Within r2SCANh, tetragonal SNF (P4̄2₁c) (under 3 GPa pressure) is found to have a calculated smallest direct gap of 4.780 eV and a median energy of the optical transitions of 9.910 eV.

Within DD-r2SCANH, monoclinic BaSeP₂O₈ (C2/m) (-3% (001) biaxial strain) is found to have a calculated smallest direct gap of 5.322 eV.